Computed values

According to transition-state theory on r²SCAN+rVV10, the reaction N-[C6H12BO2]* + MoCl5 → N-MoCl4* + [C6H12BO2]Cl at a full inhibitor layer of pinacolborane (bound by HBpin + H* → BC6H12O2* + H2; 1.7 per nm²), less one molecule per cell, on amorphous Si3N4 surface with 4.3 NH2 nm⁻² and 4.3 NH nm⁻² (10 Pa gas pressure, 1.16 nm² cell) (remark: not checked against measurements; its edge-sharing tetrahedra may be unusually reactive; one patch of a glass that a learned potential made; the slab has a lower form; with estimated vibrations) has a log10(r_net / s⁻¹) per site at 250 °C, competing reactions neglected of -19.8, a log10(r_net / s⁻¹) per site at 400 °C, competing reactions neglected of -15.9 and a log10(r_net / s⁻¹) per site at 550 °C, competing reactions neglected of -13.5. At the transition-state theory on ωB97M-V//r²SCAN+rVV10 level, the reaction C5H15N2Si* + H* → CH4 + C4H12N2Si* at a full inhibitor layer of tris(dimethylamino)(methyl)silane (bound by SiMe(NMe2)3 + H* → SiC5H15N2* + C2H7N; 1.4 per nm²) on amorphous SiO2 with 4.1 OH per nm² (1.45 nm² cell) (remark: r2SCAN+rVV10 missed its lab check on layers' densities and losses; one patch of a glass that a learned potential made; the saddle may be that of another motion; the slab has a lower form) shows a log10(r_net / s⁻¹) per site at 150 °C, competing reactions neglected of -18.6, a log10(r_net / s⁻¹) per site at 250 °C, competing reactions neglected of -12.3, a log10(r_net / s⁻¹) per site at 350 °C, competing reactions neglected of -8.1 and a log10(r_net / s⁻¹) per site at 450 °C, competing reactions neglected of -5.0. At the transition-state theory on rev-vdW-DF2//r²SCAN+rVV10 level, the reaction O-H* + Ru(EtCp)2 → O-Ru(EtCp)* + EtCpH (Ru(EtCp)2 = bis(ethylcyclopentadienyl)ruthenium) at a full inhibitor layer of acetic acid (bound by AcOH + OH* → C2H3O2* + H2O; 6.7 per nm²), less one molecule per cell, on a-HfO2 with a surface OH coverage of 6.7 per nm² (10 Pa gas pressure, 1.19 nm² cell) (remark: not checked against measurements; a surface atom is drawn up, over an unknown barrier; an unconfirmed saddle; one patch of a glass that a learned potential made; other bonds change too; with estimated vibrations) shows a log10(r_net / s⁻¹) per site at 150 °C, competing reactions neglected of -25.9, a log10(r_net / s⁻¹) per site at 250 °C, competing reactions neglected of -21.2 and a log10(r_net / s⁻¹) per site at 350 °C, competing reactions neglected of -18.0. At the transition-state theory on HSE06-D3(BJ)//r²SCAN+rVV10 level, the reaction [C6H6N]* + Ru(EtCp)2 → EtCp* + [C6H6N]Ru(EtCp) (Ru(EtCp)2 = bis(ethylcyclopentadienyl)ruthenium) at a full inhibitor layer of aniline (bound by aniline + OH* → C6H6N* + H2O; 4.2 per nm²) on Cu2O(100) model of the Cu native oxide, with 5.6 bridging OH sites per nm² (10 Pa gas pressure, 1.43 nm² cell) (remark: not checked against measurements; a surface atom is drawn up, over an unknown barrier; from a constrained structure, not a true saddle; the final products' energy is unknown; with estimated vibrations) shows a log10(r_net / s⁻¹) per site at 150 °C, competing reactions neglected of -64.8, a log10(r_net / s⁻¹) per site at 250 °C, competing reactions neglected of -52.5 and a log10(r_net / s⁻¹) per site at 350 °C, competing reactions neglected of -44.1. At the transition-state theory on ωB97M-V//r²SCAN+rVV10 level, the reaction O-H* + Si3H8 → O-SiH(SiH3)2* + H2 on amorphous Al2O3 with 7.2 OH per nm² (1.11 nm² cell, gas at 10 Pa) (remark: r2SCAN+rVV10 missed its lab check on sticking probabilities; a higher saddle may lie on the way; includes a surface proton's move; one patch of a glass that a learned potential made; other bonds change too; the slab has a lower form) shows a log10(r_net / s⁻¹) per site at 150 °C, competing reactions neglected of -4.9, a log10(r_net / s⁻¹) per site at 250 °C, competing reactions neglected of -4.3, a log10(r_net / s⁻¹) per site at 350 °C, competing reactions neglected of -3.9 and a log10(r_net / s⁻¹) per site at 450 °C, competing reactions neglected of -3.6. According to transition-state theory on rev-vdW-DF2//r²SCAN+rVV10, the reaction HfCl4 → HfCl3* + Cl* at a full inhibitor layer of butylphosphonic acid (bound by BuPO3H2 → PC4H10O3* + ½ H2; 5.9 per nm²) on Mo(110) (clean surface) (10 Pa gas pressure, 1.54 nm² cell) (remark: not checked against measurements; a higher saddle may lie on the way; a product has no bond to the surface, and might desorb; an inhibitor lifts off the surface, over an unknown barrier; from a constrained structure, not a true saddle; includes a rearrangement of the surface; the inhibitors move aside, over an unknown barrier; the product can fall back, so it assumes a further step that takes 1 s; the top may be a constrained point on the way into the layer; with estimated vibrations) has a log10(r_net / s⁻¹) per site at 150 °C, competing reactions neglected of -14.8, a log10(r_net / s⁻¹) per site at 250 °C, competing reactions neglected of -12.1 and a log10(r_net / s⁻¹) per site at 350 °C, competing reactions neglected of -11.8. According to transition-state theory on rev-vdW-DF2//r²SCAN+rVV10, the reaction SiMe2(NMe2)2 → SiMe2(NMe2)* + NMe2* (SiMe2(NMe2)2 = bis(dimethylamino)dimethylsilane) on W(110) (clean surface) (10 Pa gas pressure, 1.13 nm² cell) (remark: this method missed its lab check on sticking probabilities; crowded by its periodic images) has a log10(r_net / s⁻¹) per site at 150 °C, competing reactions neglected of 4.3, a log10(r_net / s⁻¹) per site at 250 °C, competing reactions neglected of 4.3, a log10(r_net / s⁻¹) per site at 350 °C, competing reactions neglected of 4.2 and a log10(r_net / s⁻¹) per site at 450 °C, competing reactions neglected of 3.6. According to transition-state theory on r²SCAN+rVV10, the reaction Ru(tmm)(CO)3 → Ru(CO)3* + tmm* (Ru(tmm)(CO)3 = tricarbonyl(trimethylenemethane)ruthenium) at a full inhibitor layer of hexanethiol (bound by HexSH → C6H13S* + ½ H2; 6.1 per nm²) on Cu(111) (clean surface) (10 Pa gas pressure, 1.48 nm² cell) (remark: not checked against measurements; from a constrained structure, not a true saddle; the final products' energy is unknown; the inhibitors move aside, over an unknown barrier; with estimated vibrations) has a log10(r_net / s⁻¹) per site at 150 °C, competing reactions neglected of -90.8, a log10(r_net / s⁻¹) per site at 250 °C, competing reactions neglected of -73.5 and a log10(r_net / s⁻¹) per site at 350 °C, competing reactions neglected of -61.7. At the transition-state theory on r²SCAN+rVV10 level, the reaction N-H* + Si(nPr)(OMe)3 → N-Si(nPr)(OMe)2* + MeOH (Si(nPr)(OMe)3 = trimethoxy(propyl)silane) on AlN(0001) with a mixed 3:1 NH2:NH3 termination, one group on every top Al atom (10 Pa gas pressure, 1.00 nm² cell) (remark: this method missed its lab check on sticking probabilities; a higher saddle may lie on the way; the polar slab has an unscreened field) shows a log10(r_net / s⁻¹) per site at 150 °C, competing reactions neglected of -14.7, a log10(r_net / s⁻¹) per site at 250 °C, competing reactions neglected of -12.8, a log10(r_net / s⁻¹) per site at 350 °C, competing reactions neglected of -11.5 and a log10(r_net / s⁻¹) per site at 450 °C, competing reactions neglected of -10.5. At the transition-state theory on optB88-vdW//r²SCAN+rVV10 level, the reaction Ru(dmpd)2 → C14H21Ru* + H* (by C-H scission; Ru(dmpd)2 = bis(2,4-dimethylpentadienyl)ruthenium) at a full inhibitor layer of bis(dimethylamino)dimethylsilane (bound by SiMe2(NMe2)2 → SiC6H17N2* + ½ H2; 1.9 per nm²) on Ru(0001) (clean surface) (10 Pa gas pressure, 1.57 nm² cell) (remark: not checked against measurements; a product has no bond to the surface, and might desorb; assumes that the H is carried off; the inhibitors move aside, over an unknown barrier; with estimated vibrations) shows a log10(r_net / s⁻¹) per site at 150 °C, competing reactions neglected of -14.7, a log10(r_net / s⁻¹) per site at 250 °C, competing reactions neglected of -12.5 and a log10(r_net / s⁻¹) per site at 350 °C, competing reactions neglected of -10.9. At the transition-state theory on rev-vdW-DF2//r²SCAN+rVV10 level, the reaction [CH3O]* + Ru(dmbd)(CO)3 → [CH3O]Ru(dmbd)(CO)2* + CO (Ru(dmbd)(CO)3 = tricarbonyl(2,3-dimethylbutadiene)ruthenium) at a full inhibitor layer of trimethoxy(propyl)silane (bound by Si(nPr)(OMe)3 → SiC5H13O2* + CH3O*; 1.7 per nm²), less one molecule per cell, on bare TiN(100) (1.78 nm² cell, gas at 10 Pa) (remark: not checked against measurements; a spectator ligand has slipped on or left its metal; from a constrained structure, not a true saddle; its electronic state is in doubt; the constraint may raise the top; with estimated vibrations) shows a log10(r_net / s⁻¹) per site at 150 °C, competing reactions neglected of -18.4, a log10(r_net / s⁻¹) per site at 250 °C, competing reactions neglected of -15.6 and a log10(r_net / s⁻¹) per site at 350 °C, competing reactions neglected of -13.6. According to transition-state theory on optB88-vdW//r²SCAN+rVV10, the reaction Ru(tmm)(CO)3 → Ru(tmm)(CO)2* + CO* (Ru(tmm)(CO)3 = tricarbonyl(trimethylenemethane)ruthenium) at a full inhibitor layer of butanethiol (bound by BuSH → C4H9S* + ½ H2; 5.4 per nm²) on bare Pt(111) (1.67 nm² cell, gas at 10 Pa) (remark: not checked against measurements; from a constrained structure, not a true saddle; the final products' energy is unknown; with estimated vibrations) has a log10(r_net / s⁻¹) per site at 150 °C, competing reactions neglected of -37.0, a log10(r_net / s⁻¹) per site at 250 °C, competing reactions neglected of -30.3 and a log10(r_net / s⁻¹) per site at 350 °C, competing reactions neglected of -25.7. According to transition-state theory on r²SCAN+rVV10, the reaction CoCp2 → C10H9Co* + H* (by C-H scission; CoCp2 = bis(cyclopentadienyl)cobalt) at a full inhibitor layer of acetylacetone (enol) (bound by Hacac → C5H7O2* + ½ H2; 2.7 per nm²) on Co(0001) (clean surface) (10 Pa gas pressure, 1.47 nm² cell) (remark: not checked against measurements; its electronic state is in doubt; the inhibitors move aside, over an unknown barrier; with estimated vibrations) has a log10(r_net / s⁻¹) per site at 150 °C, competing reactions neglected of -27.9, a log10(r_net / s⁻¹) per site at 250 °C, competing reactions neglected of -22.8 and a log10(r_net / s⁻¹) per site at 350 °C, competing reactions neglected of -19.4. According to transition-state theory on r²SCAN+rVV10, the reaction O-H* + MoO2Cl2 → O-MoOCl2(OH)* on amorphous MoO3 with 4.1 OH per nm² (a model of molybdenum's native oxide) (1.46 nm² cell, gas at 10 Pa) (remark: this method missed its lab check on sticking probabilities; an approximate top, which may be no true saddle; one patch of a glass that a learned potential made; the product can fall back, so it assumes a further step that takes 1 s; with estimated vibrations) has a log10(r_net / s⁻¹) per site at 150 °C, competing reactions neglected of -9.3, a log10(r_net / s⁻¹) per site at 250 °C, competing reactions neglected of -10.1, a log10(r_net / s⁻¹) per site at 350 °C, competing reactions neglected of -10.7 and a log10(r_net / s⁻¹) per site at 450 °C, competing reactions neglected of -11.0.